DFT results

formula	space group	case	method	remark	result
LaCu2Zn2	I4/mmm	neutral Cu interstitial, 25-atom cell, from the pure elements	DFT (PBEsol)	-	defect formation enthalpy ΔH_f 0.76 eV
VWSn (110) surface	I4/mmm	6.7 Å thick film	HISS	-	near-Fermi-level density of states (DOS, window half-width ≈ 0.2 eV) 0.347 states/eV per atom; spin polarization near E_F -10.89 %; maximum spin magnetic moment on a single atom 2.252 μB
La5Ag2Sn	I4/mcm	-	HSE06 hybrid DFT	-	near-Fermi-level density of states (DOS, window half-width ≈ 0.4 eV) 0.978 states/eV per atom
La2PTe	Pmmn	-	HSE03	-	S-wave velocity of the polycrystalline material 2.503 km/s; elastic-constant Debye temperature T_D 264.8 K
TiNiSi2	P4/nmm	-	PET-OMat-S (machine-learned potential)	-	single-crystal elastic constant C44 115.6 GPa; Poisson's ratio (Hill) 0.221; speed of sound (longitudinal, polycrystalline) 7.182 km/s; S-wave velocity of the polycrystalline material 4.301 km/s; elastic-constant Debye temperature T_D 597.1 K
Y6GeTe3Se2	C2/m	-	r2SCAN meta-GGA	-	average volume per atom 27.0 A^3/atom
Cs6AlSb3 (010) surface	P21/m	12.9 Å thick film	HSE12s	-	electron affinity χ 1.70 eV
PbCo2F6	P-31m	neutral Pb-on-Co antisite, 27-atom cell	HSE06 hybrid DFT	doubtful: the result may owe much to the strain of another method's geometry	computed maximum bandgap in the neighbourhood of the Fermi energy 3.093 eV; computed energy gap between occupied and unoccupied states 3.093 eV
YAg8	I4/mmm	-	DFT (PBEsol)	-	near-Fermi-level density of states (DOS, window half-width ≈ 0.2 eV) 0.414 states/eV per atom
Ti2CN	P3m1	Mn(Ti) (site 6 of 6), 1 of 24 replaced	HSE06 hybrid DFT	-	ΔE_sub 2.85 eV
RbCuCl3	C2/c	V(Cl)^0 (site 2 of 3), 40-atom simulation cell, with respect to the elemental phases	DFT-LDA	doubtful: it includes the strain energy of another functional's geometry	defect formation enthalpy ΔH_f 2.37 eV
InPS3Se	P1	-	DD-PBE0	-	computed maximum bandgap in the neighbourhood of the Fermi energy 3.468 eV; computed energy gap between occupied and unoccupied states 3.468 eV
In3GaAl2P6	Pm	neutral Al vacancy (site 2 of 2), 24-atom cell	r2SCAN meta-GGA	doubtful: the moment doesn't fit the electron count, so bands are partly filled on this k-mesh	computed maximum bandgap in the neighbourhood of the Fermi energy 1.231 eV; computed energy gap between occupied and unoccupied states 0.000 eV
Rb2PbCd2Se4	C2/m	-	HSE06 hybrid DFT	-	computed E_gap 2.04 eV
Ni3Sn	I4/mmm	(100) surface, 5.6 Å film	DFT-LDA	-	electron work function 4.80 eV
MnAuAg	I4mm	-	r2SCAN meta-GGA	-	near-Fermi-level density of states (DOS, window half-width ≈ 0.2 eV) 0.295 states/eV per atom; average Fermi velocity 8.620 10⁵ m/s; spin polarization near E_F -11.28 %; maximum spin magnetic moment on a single atom 4.067 μB
Ta2N	P-31m	As(N) (site 2 of 2), 1 of 9 replaced	r2SCAN meta-GGA	-	near-Fermi-level density of states (DOS, window half-width ≈ 0.4 eV) 0.376 states/eV per atom
Cd3O2S	Cc	Se(S), 1 of 6 replaced	HSE06 hybrid DFT	-	unit cell dimension a 6.509 Å; b 11.42 Å; lattice constant c 6.464 Å; mean dopant-site bond length (CN = 4) 2.614 Å; lattice volume change on a per-atom basis 0.645 %
Cu3Au-type MgPt3	-	-	DFT (PBEsol)	-	incompressibility 213 GPa
Zr4NS (110) surface	I41md	8.4 Å thick film	DFT (PBEsol)	-	electron work function 3.15 eV
Ti2TlC	P63/mmc	B(C), 1 of 8 replaced	DFT (PBEsol)	-	ΔE_sub 1.25 eV
CuBO2	I-42d	-	r2SCAN+rVV10	-	computed maximum bandgap in the neighbourhood of the Fermi energy 1.140 eV; computed energy gap between occupied and unoccupied states 1.140 eV
Zr2Se3Te	-	2D sheet	DFT-LDA	-	electron affinity χ 5.27 eV
Ca2H3Br	P-3m1	(10-10) surface, 10.0 Å film	SCAN	-	computed direct gap E_g,dir 2.466 eV